Relaxed structures from a DFT study of a free-standing (111) film of 5 cation layers cut from non-polar orthorhombic (Pbcn) HfO2; indexed on a 4.9 × 5.7 × 5.2 Å cell, at -3% biaxial strain, bare

They can include metastable forms, forms that only their symmetry keeps from distorting, and reference structures, such as a clean host or a free molecule. Many lattices were held, and may come from another functional. Learned potentials proposed many of the starting structures, and made any amorphous part.

A film (20 Hf and 40 O atoms), relaxed in r2SCAN+rVV10:
60
Lattice="6.9334 0 0 -3.2576 6.5294 0 0 0 28.5" pbc="T T F"
O 1.278 1.699 7.008
O 5.3 2.389 7.136
O 0.413 6.011 7.102
O 3.681 5.671 7.615
Hf 1.964 0.097 7.956
Hf 5.235 0.368 7.967
Hf 0.21 3.034 8.028
Hf 3.932 3.598 8.208
O 1.943 3.802 8.72
O -1.193 4.507 8.693
O 3.557 1.542 8.759
O -0.336 1.554 9.214
O 1.571 6.149 9.853
O 1.8 0.204 10.013
O 3.946 3.669 10.261
Hf 3.688 1.181 10.82
O 0.208 3.606 10.807
Hf 2.102 4.45 10.872
Hf -1.392 4.835 10.978
Hf 0.347 1.436 11.176
O 2.197 2.329 11.602
O 3.743 5.928 11.678
O 5.336 1.671 11.771
O -0.057 6.089 12.035
O -1.879 4.071 12.85
O 1.961 4.555 12.94
O 0.405 1.647 13.275
O 3.572 1.56 13.831
Hf 3.81 5.556 13.78
Hf 5.483 2.336 13.905
Hf 1.978 2.743 13.974
Hf 0.489 5.913 14.045
O 5.561 0.22 14.31
O -1.463 6.196 14.64
O 0.21 3.902 14.689
O 3.358 4.011 15.055
O 1.611 2.112 15.938
O 5.368 2.358 15.986
O 0.585 6.242 16.236
Hf 1.884 0.22 16.708
O 3.6 6.11 16.704
Hf 0.275 3.554 16.753
Hf 3.781 3.826 17.114
O -1.315 4.673 17.128
Hf 5.329 0.739 17.256
O 1.824 4.296 17.803
O 3.663 1.871 18.014
O -0.234 2.172 18.15
O 1.64 0.362 18.694
O 3.99 4.442 19.1
O 5.35 0.292 19.379
Hf 3.076 0.933 19.85
Hf 2.053 4.658 19.948
Hf 0.065 1.54 20.072
O 1.848 2.643 20.162
O 0.15 5.416 20.315
Hf -1.859 4.763 20.699
O -1.136 2.86 20.927
O 1.412 0.331 21.12
O 3.246 4.845 21.492

A film (20 Hf and 40 O atoms), relaxed in r2SCAN+rVV10:
60
Lattice="6.9334 0 0 -3.2576 6.5294 0 0 0 29.4" pbc="T T F"
O 2.474 3.19 7.005
O 0.763 1.066 7.538
O 0.019 5.048 7.668
O 5.56 2.489 7.903
Hf 0.699 3.121 7.894
Hf 3.749 3.291 8.494
O 3.929 5.331 8.458
Hf -1.163 6.365 8.469
Hf 5.865 0.485 8.661
O 3.725 1.147 9.089
O 1.86 3.361 9.458
O -0.035 1.386 9.955
O 1.897 5.943 10.439
O -1.046 6.012 10.426
O 4.116 3.63 10.689
Hf 3.768 0.775 11.292
Hf 2.183 4.123 11.377
O 0.229 3.517 11.573
O 2.246 1.973 11.81
Hf -1.412 4.582 11.827
Hf 0.289 1.407 11.912
O 5.225 1.632 12.416
O -2.945 5.941 12.456
O 0.039 5.961 12.764
O 2.278 4.16 13.474
O -1.735 4.049 13.798
O 0.36 1.851 13.987
Hf 3.7 5.406 14.465
O 3.427 1.582 14.552
Hf 5.362 2.179 14.594
O 5.418 0.075 14.841
Hf 0.225 6.007 14.799
Hf 1.887 2.779 14.934
O -1.706 6.339 15.405
O 0.393 4.14 15.6
O 3.312 4.024 15.924
O 5.552 2.225 16.629
O 1.598 2.246 16.941
O 3.621 0.027 16.978
Hf 1.622 0.25 17.482
Hf 0.067 3.605 17.57
O 3.341 6.213 17.587
O -1.575 4.671 17.823
Hf 3.406 4.064 18.022
Hf 5.077 0.885 18.103
O 1.473 4.556 18.708
O -0.305 2.179 18.972
O 3.692 2.246 18.957
O 1.937 0.285 19.437
O 3.73 4.824 19.943
O 5.119 0.508 20.307
Hf 2.977 1.171 20.735
Hf -0.185 1.818 20.929
O 1.655 2.854 20.941
Hf 1.835 4.894 20.901
Hf -2.05 5.06 21.511
O 0.022 5.692 21.483
O -1.367 3.133 21.736
O 1.147 0.586 21.859
O 3.106 4.994 22.395
